Simulation summary

With r2SCAN+rVV10, we obtain for a (20-21)-oriented Y2InSe surface in P63/mmc a surface energy γ of 0.96 J/m^2. With r²SCAN, we obtain for a (111)-oriented Ni21Pb2P6 surface in Fm-3m (no spin) a surface energy γ of 1.44 J/m^2. Calculations on the (001) surface of HfTaAl6 in P4/mmm with PBEsol yield a surface energy γ of 2.12 J/m^2. Calculations on a (101)-oriented Bi12MnIn3O28 surface in P1 with r²SCAN (remark: may be polar) yield a surface energy γ of 0.60 J/m^2. Calculations on a (311)-oriented MgZrGa2 surface in P4/mmm with r²SCAN yield a surface energy γ of 1.32 J/m^2. With r2SCAN+rVV10, we obtain for a (312)-oriented chalcopyrite silver indium disulfide surface in I-42d a surface energy γ of 0.67 J/m^2. Calculations on the (001) surface of NaYMgWO6 in Pc with r²SCAN yield a surface energy γ of 1.33 J/m^2. With r2SCAN+U, we obtain for a (11-26)-oriented CaZrMo(PO4)3 surface in R3c (remark: perhaps lowered by a distortion) a surface energy γ of 1.03 J/m^2. With r²SCAN, we obtain for the (20-1) surface of Ta5Co in C2/m a surface energy γ of 2.60 J/m^2. With r²SCAN, we obtain for a (041)-oriented Y3Cu2 surface in Cmmm a surface energy γ of 1.13 J/m^2. Calculations on a (31-3)-oriented ScIn3N4 surface in Cm with r²SCAN yield a surface energy γ of 1.55 J/m^2. Calculations on a (001)-oriented tetragonal strontium tin oxide surface in I4/mcm with r²SCAN yield a surface energy γ of 1.30 J/m^2. With r2SCAN+rVV10, we obtain for the (310) surface of LaOs4Sb12 in Im-3 a surface energy γ of 1.32 J/m^2. Calculations on a (310)-oriented Pd5Ge2 surface in C2/c with RPBE yield a surface energy γ of 0.92 J/m^2. Calculations on the (21-30) surface of HoNiAl in P-62m (no spin) with r²SCAN yield a surface energy γ of 1.59 J/m^2. Calculations on the (11-20) surface of Re3Fe2Si3 in P63/mcm with r²SCAN yield a surface energy γ of 2.44 J/m^2.